Calculated properties

rev-vdW-DF2 run on O2 adsorbed on Ru(0001) precovered with 1.3 dmbd per nm², 1.59 nm² cell, dmbd: 2,3-dimethylbutadiene (remark: an adsorbed state may be short-lived) finished: shortest interfacial O–Ru bond, adsorbate O to surface Ru = 1.96 Å, O–O bond distance in the adsorbate = 1.44 Å